Q: What does DFT-PBEsol give for the W impurity on the (0001) surface of hexagonal Ru (P63/mmc, #194) (unreconstructed vicinal (01-19) surface with alternating A and B steps, mean terrace width 10.5 Å, W adatom attached to the close-packed B step (triangular microfacet), one W per 8.1 Å of step length)?
A: The W magnetic moment is 0.0 Bohr magnetons.

Q: What does DFT-r2SCAN give for the W–W solute pair (both atoms on Cu lattice sites) in cubic Cu (Fm-3m, #225) (108-site cell, d_pair = 4.42 Å, site-to-site distance 4.37 Å, 2 host neighbors in common)?
A: The W magnetic moment is 0.00 Bohr magnetons.

Q: What does DFT-r2SCAN give for W migration by the interstitial mechanism in NbB2 (P6/mmm)?
A: The transition-state tungsten magnetic moment is 0 Bohr magnetons, the relaxation volume ΔV_rel at the transition state is 30.4 Å^3, the minimum W-B distance at the transition state is 2.15 Å and the minimum W-Nb distance at the transition state is 2.56 Å.